A neutral In-on-Mg antisite in Mg4In4Sn (space group I4/mmm) (27-atom cell, from the pure elements) was studied in PBEsol, where its ΔE_f equals 0.2 eV.